## the reaction MoO2Br2* → MoO2Br* + Br* on Mo/N-terminated β-Mo2N(001)
RPBE//rev-vdW-DF2 results
remark: it probably has a faster way to split
activation barrier from the adsorbed reactant: 0.20 eV
energy of the transition state relative to the gas-phase reactant: -3.42 eV

## bare W(110), reaction Hf(MeCp)2Me(OMe) → C14H19HfO* + H* (by C-H scission; Hf(MeCp)2Me(OMe) = methoxo(methyl)bis(methylcyclopentadienyl)hafnium) at a full inhibitor layer of butylphosphonic acid (bound by BuPO3H2 → PC4H10O3* + ½ H2; 5.4 per nm²), less one molecule per cell,, 1.48 nm² cell, gas at 10 Pa
transition-state theory on optB88-vdW//r2SCAN+rVV10 results
remark: not checked against measurements; from a constrained structure, not a true saddle; the reference layer relaxed to a lower form; with estimated vibrations
log10 of the rate constant of the reaction from the adsorbed state in s⁻¹ (250 °C): -31.9

## vacancy-compensated Co-doped Pca2₁ HfO2, Co on 6.25% of cation sites and vacancies on 3.12% of O sites, stress-free, one quasi-random Hf30Co2O62 cell, uniform polarization reversal with the polar and spacer layers swapping roles
GGA-PBEsol results
remark: not checked against measurements
switching barrier: 69.1 meV per formula unit
energy of the reversed state relative to the start, with the dopants left in place: 42.3 meV per formula unit
spontaneous polarization (half the charge switched along c): 48.3 μC/cm²

## reaction AlH3(N(CH3)3)* → AlH3* + N(CH3)3* on Ru(0001) precovered with 13.8 Al per nm², 1.02 nm² cell
optB88-vdW//rev-vdW-DF2 results
remark: the same calculation in rev-vdW-DF2 missed its lab check on clean surfaces' barriers; the surface itself rearranges; no saddle, as the path falls straight to the products
energy of the proposed path's top relative to the gas-phase reactant: -0.76 eV

## splitting of chemisorbed SiHOCH3 into adsorbed SiOCH3 and a hydrogen adatom on Si-terminated TaSi2(10-12)
rev-vdW-DF2 results
remark: not checked against measurements; the surface itself rearranges
reaction energy (each species adsorbed separately): -0.15 eV

## the gas-phase reaction [W(OMe)5]2 → 2 W(OMe)5
r2SCAN-D4//PBE0-D3(BJ) results
remark: not checked against measurements; a ground state's spin is unsure
dissociation enthalpy at 298 K: 159.4 kJ/mol

## the reaction CHCHCHCHCHCO* → CCHCHCHCHCO* + H* on Rh(111)
harmonic transition-state theory on r2SCAN+rVV10//rev-vdW-DF2 results
remark: the same calculation in rev-vdW-DF2 missed its lab check on barriers; the slab's lower magnetic state isn't used
log10 of the forward rate constant in s⁻¹ (200 °C): 10.8
log10 of the forward rate constant in s⁻¹ (300 °C): 11.2
log10 of the forward rate constant in s⁻¹ (400 °C): 11.5
log10 of the backward rate constant in s⁻¹ (300 °C, per site at unit coverages): 7.8

## tetragonal LaRuSi3 (I4mm, No. 107), r2SCAN structure
r2SCAN + Boltzmann transport with a constant mean free path results
remark: this method missed its lab check; the bands' parts of the mean Hall coefficient nearly cancel, so unequal scattering could change even its sign
apparent carrier density from the size of the mean Hall coefficient at 295 K: 4.78 ×10²² cm⁻³
Hall mobility at 295 K per nm of mean free path: 0.770 cm²/(V s)

## Al-terminated CsCl-type NiAl(111) with one adsorbed C atom per cell, 128 Å² surface cell
r2SCAN + Boltzmann transport results
remark: this method missed its lab check on pure metals
diffuseness 1 - p of electron scattering (share of drift momentum lost, 0 if specular): 0.840
added resistivity times thickness per surface of a thick film: 13.26 μΩ cm nm
diffuse-scattering cross-section per defect: 8.3 Å²
rise in resistivity times thickness over the clean surface's, scaled to one defect per nm²: 1.30 μΩ cm nm

## zincblende ZnO with 58.3% Mg cation substitution, stress-free, one quasi-random Mg28Zn20O48 cell
HSE06 on r2SCAN+rVV10 geometries results
remark: not checked against measurements
highest filled level relative to the wurtzite phase's (aligned at the anions): -0.02 eV
lowest empty level relative to the wurtzite phase's (aligned at the anions): -0.13 eV

## neutral Mg atom interacting with a neutral Hg atom in vacuum, lowest electronic state found, relative to the separate atoms
scalar-relativistic LDA results
remark: not checked against measurements
interaction energy (2 Å apart): 2.376 eV
interaction energy (2.2 Å apart): 0.958 eV
interaction energy (2.4 Å apart): 0.265 eV
interaction energy (2.6 Å apart): -0.059 eV
interaction energy (2.8 Å apart): -0.195 eV
interaction energy (3 Å apart): -0.238 eV

## a 4-layer stack of WSe2 in AbA BcB CaC BcB stacking, sites lettered from the bottom, anions in capitals
DFT-LDA results
remark: not checked against measurements
lattice constant (fixed at the lone layer's): 3.252 Å
electrostatic potential step (vacuum above minus below): -65.6 mV
out-of-plane 2D polarization (positive upward): -0.581 pC/m